| Crystal | Space group | Theory | Bulk modulus [GPa] |
|---|---|---|---|
| hexagonal Zr₂PtPdGe₂ | P-6m2 | PET-OMAD-S (machine-learned potential) | 144 |
| HfZrTiN3 | P-3m1 | PBEsol | 275 |